Computed values

Within r2SCAN+rVV10, zinc-blende InP (1 1 0) is found to have an ionization potential of 5.41 eV. In the lab, it shows an ionisation energy of 5.69 eV (zincblende, (110) face, 300 K, photoemission).